First-principles data

Within vdW-DF2, HfCl4(ads) on clean Ti(0001) (coverage 0.84 per nm², reacted: split into HfCl2 (on Ti) and 2 × Cl (on Ti), 2 Hf-Cl bonds opened) (remark: the same calculation in r2SCAN+rVV10 missed its lab check; other products may be lower) is found to have an adsorption energy of the reacted state relative to the gas-phase molecule (negative if exothermic) of -3.81 eV.
The initial uptake of MoCl5 after the inhibitor acetic acid (100 Pa; a full layer wherever it stays) on disordered RuO2 layer on Ru(0001), with 3.8 OH per nm² (a model of ruthenium's native oxide) versus amorphous SiO2 with 4.1 OH per nm² (precursor at 10 Pa) was studied in transition-state theory on r2SCAN+rVV10 (no better than guessing on published processes) (remark: this method missed its lab check on sticking probabilities; first steps on ideal surfaces, not a film's selectivity; one patch of a glass that a learned potential made; the limits are for a further step that takes 1 s or no time; the slab has a lower form; this approach missed its lab check on selectivity; uptake on oxidised Ru is rough), where its lower limit of log10 of the uptake rate on oxidised Ru over that on SiO2 at 250 °C equals 11.1 and its upper limit of log10 of the uptake rate on oxidized Ru over that on SiO2 at 250 °C equals 17.7.